DFT results

a-InGaZnO₄ (cooled at 270 K/ps) with interstitial O, at a site where it rests at charge 0 as a peroxide ion, with O bonded to Zn at 2.00 Å, In at 2.09 Å, and O bonded to In at 2.12 Å, Zn at 2.27 Å, Zn at 2.32 Å; r2SCAN meta-GGA (remark: a learned potential made the glass; not checked against measurements, and a related check on crystals missed; a single hole may be bound too weakly; one site in one model; includes a lasting rearrangement of the glass; the holes would rather be in the valence band); correlation energy U: 1.18 eV